Computed values

Formula, Space group, Method, Mean atomic volume [Å3/atom]
ScPb2BiO6, Fm-3m, AM05, 14
SnSi5Ge6, C2, GFN1-xTB (tight binding), 24